DFT results

With PET-MAD-S 1.6 (machine-learned potential), we obtain for a neutral Vac$_{\mathrm{Lu}}$ center in LuH$_{2}$ (lutetium hydride) (I4/mmm, #139) (24-atom supercell at -2% equibiaxial strain parallel to (001), H-rich growth conditions) (remark: doubtful) an E$_{f}$ of -0.12 eV. With PET-OMat-S+D3(BJ) (machine-learned potential), we obtain for a neutral Vac$_{\mathrm{Al}}$ center (site 3 of 8) in Al$_{8}$Se$_{5}$S$_{3}$ (P3m1, #156) (48-site supercell, all Δμ = 0 relative to the elemental phases) an E$_{f}$ of 2.50 eV. Calculations on a neutral Se$_{\mathrm{S}}$ center in Li$_{3}$PS$_{2}$Se$_{2}$ (Fmm2, #42) (32-site supercell, all Δμ = 0 relative to the elemental phases) with DFT (PBE) yield an E$_{f}$ of 0.33 eV. With DFT (PBEsol), we obtain for a neutral Al$_{\mathrm{Sb}}$ center (next to 3 Al and 1 Ga) in Ga$_{2}$Al$_{3}$As$_{3}$Sb$_{2}$ (P1, #1) (30-site supercell, all Δμ = 0 relative to the elemental phases) an E$_{f}$ of 1.90 eV. With DFT (PBE), we obtain for a neutral Vac$_{\mathrm{Sb}}$ center (next to 3 Al and 1 Ga) in Ga$_{2}$AlSb$_{3}$ (gallium aluminum antimonide) (P3m1, #156) (24-site supercell, all Δμ = 0 relative to the elemental phases) an E$_{f}$ of 3.00 eV. Calculations on a neutral Vac$_{\mathrm{Ge}}$ center (next to 7 Co, 3 Ge and 3 Si) in Co$_{2}$GeSi (P2$_{1}$, #4) (32-site supercell, all Δμ = 0 relative to the elemental phases) with DFT (PBE) (remark: doubtful: it includes the strain energy of another functional's geometry) yield an E$_{f}$ of 1.33 eV. With SevenNet-0+D3(BJ) (machine-learned potential), we obtain for a neutral Zn$_{\mathrm{Mg}}$ center (site 1 of 2) in Mg$_{2}$Zn$_{5}$O$_{7}$ (magnesium zinc oxide) (R3m, #160) (42-site supercell, all Δμ = 0 relative to the elemental phases) an E$_{f}$ of 2.49 eV. With revPBE+D3(BJ), we obtain for a neutral As$_{\mathrm{In}}$ center (next to 1 As and 3 P) in In$_{3}$Ga$_{2}$P$_{3}$As$_{2}$ (Cm, #8) (30-site supercell, all Δμ = 0 relative to the elemental phases) (remark: doubtful: it includes the strain energy of another functional's geometry) an E$_{f}$ of 1.89 eV. With r2SCAN meta-GGA, we obtain for a neutral Vac$_{\mathrm{Si}}$ center (site 2 of 5) in GeSi$_{5}$N$_{8}$ (Pm, #6) (28-site supercell, all Δμ = 0 relative to the elemental phases) an E$_{f}$ of 11.96 eV. Calculations on a neutral Vac$_{\mathrm{C}}$ center in Hf$_{2}$CSn MAX phase (32-site supercell, all Δμ = 0 relative to the elemental phases) with DFT (PBE) (remark: doubtful) yield an E$_{f}$ of 3.24 eV. With MACE-MPA-0 (machine-learned potential), we obtain for a neutral Vac$_{\mathrm{Ge}}$ center (site 1 of 6) in SnSiGe$_{2}$ (Pm, #6) (24-site supercell, all Δμ = 0 relative to the elemental phases) an E$_{f}$ of 0.84 eV. Calculations on a neutral Vac$_{\mathrm{Ti}}$ center in HfTiN$_{2}$ (hafnium titanium nitride) (P4/mmm, #123) (32-site supercell, all Δμ = 0 relative to the elemental phases) with PET-OMAD-S (machine-learned potential) yield an E$_{f}$ of 2.73 eV. With DFT-LDA, we obtain for a neutral Vac$_{\mathrm{Cu}}$ center in Cu$_{2}$Mn$_{2}$AsSb (P4mm, #99) (24-site supercell, all Δμ = 0 relative to the elemental phases) (remark: not the ground state; doubtful: it includes the strain energy of another functional's geometry) an E$_{f}$ of -0.23 eV. With MACE-MPA-0 (machine-learned potential), we obtain for a neutral O$_{\mathrm{i}}$ center in Ti$_{2}$CN (R-3m, #166) (28-site supercell, all Δμ = 0 relative to the elemental phases) an E$_{f}$ of 1.45 eV. With PBE+D3, we obtain for a neutral P vacancy in Ga4As3P (P-43m) (32-atom cell, from the pure elements) (remark: doubtful: it includes the strain energy of another functional's geometry) an E$_{f}$ of 3.58 eV. With r2SCAN meta-GGA, we obtain for a neutral Pa-on-Ir antisite (site 2 of 2) in PaIr3 (P4/mmm) (under +2.4% of biaxial strain in the (001) plane, 32-atom cell, Ir-rich) (remark: doubtful: it includes the strain energy of another functional's geometry) an E$_{f}$ of 5.32 eV.